DFT results

crystal  theory  log10 of the telegraph noise in µV
threefold-coordinated F adjacent to two Sc atoms in 2.3 nm HfO2 on 1 nm SiO2 with a +0.2 V dipole  HSE06 trap levels in a Markov noise model with charge-sheet steps  2.00